Simulation summary

* FeNbO4 [#12], start: r²SCAN: spin-polarised G0W0@r2SCAN (with PBEsol+U's spin-orbit coupling added) QP gap E_g (G0W0/r2SCAN, with spin-orbit interaction) 3.05 eV, conduction band edge spin splitting (r2SCAN+G0W0 with SOC) 0.00 eV, position of the lowest empty d state relative to the CBM from r²SCAN-based G₀W₀ with spin-orbit coupling 0.00 eV
* Hf2TiO6 [#136]: the study of doping limits (r2SCAN, against HSE06's band edges) n-type doping limit (E_CBM − E_F) 0.10 eV, E_F − E_V at the p-type doping limit 1.26 eV
* Hf4N5 [#87]: r2SCAN+rVV10 crystal elongation from the Wulff construction 1, equilibrium morphology flatness 1, area fraction of the dominant facet family in the Wulff shape 57.7 %, Wulff-shape surface energy Σγ_hkl A_hkl/ΣA_hkl 1.72 J/m^2, formation energy E_f of 5 nm NPs -1.736 eV atom⁻¹, Wulff crystal sphericity 0.85
* InTe [P63/mmc]: r2SCAN+rVV10 magnetic moment per atom 0.00 μB per atom
* Zr2Co3Si5 [Ibam], (021) surface: r2SCAN meta-GGA work function φ 4.55 eV
* AgZr15O32 [#1]: r2SCAN meta-GGA highest magnetic moment on any atom 0.28 μB, μ_0M_s 0.00 T, lowest energy among non-FM spin configurations, referenced to FM -2 meV per magnetic atom
* Co2PdNb4S12 [#12]: r2SCAN meta-GGA atomic volume 19.8 A^3/atom
* Hg2NiTeO6(0001) [#148]: r2SCAN+U+rVV10 (remark: about 1.0 eV more on a face of like energy) electron affinity at the semilocal level 5.36 eV, depth of the valence band maximum below the vacuum level in semilocal DFT 6.21 eV
* Nb3SiC [#63], P interstitial defect: r2SCAN meta-GGA (remark: with one C atom pushed out of its site) lattice volume expansion due to a single phosphorus interstitial 17.7 Å3
* AlB15Se16 [#8]: r2SCAN+D4 formation energy per atom -0.23 eV atom⁻¹
* CuPSe [Pnma], (010) surface: DFT (PBEsol) work function φ 5.11 eV
* Fe4Co [I4/mmm]: r2SCAN meta-GGA atomic volume 11.5 A^3/atom
* ordered Hg0.25Cd0.75Se [#31]: HSE06 hybrid DFT calculated direct gap E_g^dir 1.14 eV, calculated fundamental gap including spin–orbit effects 1.01 eV
* pseudowollastonite-type SrSiO3, ion: H, by: interstitial, directions: 1: r2SCAN (on a learned potential's structures, which DFT didn't relax again where its forces were small, with any size correction from that potential's own relaxations) interstitial H migration barrier along the lowest-energy path 0.56 eV
* Mg2GaAsN4 [#31]: HSE06 hybrid DFT atomic volume 11.7 A^3/atom
* AlTi2O5(011) [#63]: r2SCAN meta-GGA surface energy γ 1.03 J/m^2
* C15 HfNi2(311) [#227]: r2SCAN meta-GGA (remark: on (311), next to Hf and Ni) dissociative chemisorption energy of NH3 with fragments on neighbouring sites at the r²SCAN level -2.22 eV
* Zr5AlSn3(0001) [#193]: r2SCAN meta-GGA work function φ 3.53 eV
* MgAl2O4 spinel [Fd-3m]: r2SCAN meta-GGA self-trapped hole (STH) level above E_v 2.09 eV, energy gain upon hole self-trapping 0.673 eV
* Cd32Be7AuTe40 [#82]: r2SCAN+rVV10 formation energy per atom -0.47 eV atom⁻¹
* L10 PdHg(101): RPBE E_ads(H) from RPBE 0.06 eV
* UMoC2 [Pnma], (103) surface: DFT (PBEsol) work function φ 3.86 eV
* TiV8W3(20-21) [#156]: r2SCAN meta-GGA surface energy γ 3.13 J/m^2
* ZnIn4P4S [#160], Li interstitial defect: the study of a defect (r2SCAN, against HSE06's band edges) ΔH_f of the defect at E_F = E_VBM + E_g/2 in its most favorable growth limit 0.12 eV, formation energy of the interstitial with the Fermi level at midgap, referenced to the pure element -1.16 eV